First-principles data

At the r2SCAN+rVV10 level, the reaction Ru(acac)2(CO)2 → Ru(acac)2(CO)* + CO (Ru(acac)2(CO)2 = bis(acetylacetonato)dicarbonylruthenium) on a-Si3N4 with 4.3 NH2/nm² and 4.3 NH/nm² (slab cell with a surface area of 2.33 nm²) (remark: its edge-sharing tetrahedra may be unusually reactive; one patch of a glass that a learned potential made; the slab has a lower form) shows a length of the Ru-N bond created by the reaction, measured in the product of 2.30 Å.
According to r2SCAN+rVV10, the reaction Ru(tmm)(CO)3 → Ru(tmm)(CO)2* + CO (Ru(tmm)(CO)3 = tricarbonyl(trimethylenemethane)ruthenium) on α-cristobalite SiO2(101) with 4.9 NH2 per nm² (1.63 nm² cell) (remark: the slab has a lower form; the surface is metastable, as it has a lower form) has a length of the Ru-N bond created by the reaction, measured in the product of 2.26 Å.